First-principles data

*CH3CH2I → *C2H5 + *I on N(CH3)2*-precovered Mo(110), 4.5 N(CH3)2* nm⁻², A = 1.12 nm² / RPBE//rev-vdW-DF2 (remark: the layer rearranges into a higher form than its reference, and a lower one may exist; the barrier may be too low, as DFT didn't follow the whole path; any barrier to entering the layer is left out) / TS energy vs. gas-phase reactant 0.72 eV
the reaction Ir(MeCp)(cod)* → Ir(MeCp)* + cod* on Ir(211) precovered with 1.1 (MeCp) per nm², 1.82 nm² cell, cod: 1,5-cyclooctadiene / r2SCAN+rVV10//rev-vdW-DF2 (remark: the same calculation in rev-vdW-DF2 missed its lab check on clean surfaces' barriers; DFT didn't follow the whole path) / TS energy vs. gas-phase reactant -3.60 eV
CH3CH(CH3)OH(ads) → CH3C(CH3)OH(ads) + H(ads) on Rh(111) at a Cl precoverage of 6.0 nm⁻², A = 1.01 nm² / rev-vdW-DF2 (remark: this method missed its lab check on clean surfaces' barriers; the barrier may be too high, as the path starts above the reactants' lowest state; the barrier may be too low, as DFT didn't follow the whole path; any barrier to entering the layer is left out) / TS energy vs. gas-phase reactant 0.17 eV
reaction Ru(EtCp)(dmpd)* → Ru(CH3C(CH2)CHC(CH2)CH2)(EtCp)* + H* on Ru(10-15) precovered with 5.9 CO per nm², 1.69 nm² cell, dmpd: 2,4-dimethylpentadienyl / RPBE//rev-vdW-DF2 (remark: any barrier to entering the layer is left out) / TS energy vs. gas-phase reactant 0.96 eV